Computed values

1. ZnHPO4·H2O in P-1: r2SCAN+rVV10 average volume per atom 9.4 Å3/atom
2. Li4 Lu2 O5 in Cmmm: HSE06 calculated VBM–CBM gap 4.42 eV
3. Ca1 O18 V13 in P1: r2SCAN+U G-modulus 80 GPa, modulus of elasticity 200 GPa
4. Fe1 Pd2 Pt5 in P4/mmm: r2SCAN net spin moment 0.72 μB per atom